Hf₃Ag₄ (I4/mmm) by r2SCAN => crystallographic density D_x 12.12 g/cm³, ΔE vs. competing phases 27 meV per atom, atomisation energy per atom 4.43 eV per atom, electronic DOS g(E_F) 0.32 per eV per atom
CaPd₆Sb₄(101̄1) (P6̄m2) by r2SCAN => surface energy σ 0.75 J m⁻²
Mn8Rh (I4/mmm), (211) surface by r2SCAN => surface energy σ 1.88 J m⁻²
Zn₂GeS₄ (I4̄) by HSE06 => theoretical band gap 3.11 eV